DFT results

At the OFR2 level, PtAlGe (space group F-43m) (lattice fixed to that of PtAlSn) shows a N(E) within ~0.2 eV of E_F of 0.369 states/eV per atom and a mean magnitude of the group velocity on the Fermi surface of 8.438 10⁵ m/s.
According to r2SCAN meta-GGA, rhombohedral aluminium carbide (shear strain of +1.8% between the [0001] and [11-20] directions) has a mean distance to the closest neighbouring atom of 1.960 angstrom, a shortest Al–X distance (X in the first shell) of 1.914 angstrom and a longest Al–X distance (X = first-shell neighbor) of 2.161 angstrom.
According to LDA+SOC, Sr2PdSe (space group R-3m) has a theoretical E_g of 0.67 eV.
According to HISS+SOC, Li3Te (space group Pm-3m) (lattice fixed to that of Ag3Te) has a N(E) within ~0.2 eV of E_F of 0.167 states/eV per atom.